Calculated properties

According to r²SCAN+rVV10, potassium disulfide [P-62m, no. 189] has a volume of 29.8 A^3/atom.